Calculated properties

Sr2Au2NiO2Se2 (I4/mmm) by MS-PBEl → calculated band gap 0.0 eV
AgZn2Ga (R3m), [1-100], [11-20] shear strain component = +2.25% by N12 → calculated band gap 0.0 eV
AgGa7 (Fm-3m) by DFT (r2SCAN) → calculated band gap 0.0 eV
La2PtAl3 (R-3m), P = 0.5 GPa by HSEsol → calculated band gap 0.0 eV
Ga5AlN4P2 (P3m1) by BEEF-vdW → calculated band gap 0.0 eV
Cd2Zn3O5 (Cm), -2.4% uniaxial strain along [100] by DD-RSH-CAM → calculated band gap 2.4 eV; vs expt.: Cd0.4Zn0.6O (alloy, wurtzite, P63mc): optical gap = 2.95 eV (direct, electrodeposited polycrystalline film, optical transmission)
ZrZn5 (P2/m) by rVV10 → calculated band gap 0.0 eV
hexagonal diamond (C), lonsdaleite-type starting structure by hybrid DFT (HSE06) → calculated band gap 4.5 eV; vs expt.: C (phase not stated): band gap = 5.47 eV (indirect)
KAuS2 (Pmmm) by MGGAC → calculated band gap 0.9 eV
MgAgAs-type TiPtGe, (110) in-plane biaxial strain of +3% by DFT (r2SCAN) → calculated band gap 0.8 eV
V6Mo3MnCr2 (Cmmm) by HISS → calculated band gap 0.0 eV
NaLaAuSb (F-43m), on the lattice of NaLaAuBi by hybrid DFT (HSE06) → calculated band gap 0.5 eV
AgCdI3 (C2/m) by DD-RSH-CAM → calculated band gap 3.6 eV
WSeTe (C2/m) by HSE06+D3(BJ) → calculated band gap 0.0 eV
Bi2Te2O7 (C2/m), +1% axial strain in the [100] direction by LAK → calculated band gap 3.1 eV
Hf3Fe2Ni (P4/mmm), +1% uniaxial strain along [100] by DFT (r2SCAN) → calculated band gap 0.0 eV